First-principles data

FePt2Ni [P4/mmm] by LAK → density of states N(E) averaged over approximately EF ± 0.2 eV 0.508 states/eV per atom, average electron speed at the Fermi level 4.479 10⁵ m/s, spin polarisation in the vicinity of the Fermi level -45.02 %, maximum site-projected spin moment 3.529 μB
Si3CGe2 [P3m1], at 2 GPa by TPSS → density of states N(E) averaged over approximately EF ± 0.2 eV 0.139 states/eV per atom
TiMoTe4 [P-6m2], -1.5% biaxial strain in the (0001) plane by rev-vdW-DF2 → density of states N(E) averaged over approximately EF ± 0.2 eV 0.358 states/eV per atom, strain energy Es 4.018 meV per atom, direction-averaged in-plane stress σip (positive for tension) -1.529 GPa
Zr₂CIn MAX phase [P6₃/mmc] by PW91 → density of states N(E) averaged over approximately EF ± 0.2 eV 0.287 states/eV per atom